First-principles data

Al₃NiPt [P3m1, #156], Co atom occupying a Pt lattice site (Co_Pt), site fraction 1/6 by optB88-vdW (remark: doubtful: it includes the strain energy of another functional's geometry) → substitution energy E_sub 1.21 eV
Sn₃Ni₂RhSc₃, (101̄0) thin film, ~13 Å thick, indexed on the ordered crystal's axes, outermost Sc replaced by Hf by DFT-r2SCAN → theoretical E_gap 0.00 eV